## In4Se3S [#8]
r2SCAN+rVV10 results
volume: 28.7 Å³/atom

## Ir6Al2B [#225]
DFT (r2SCAN) results
bulk modulus: 292 GPa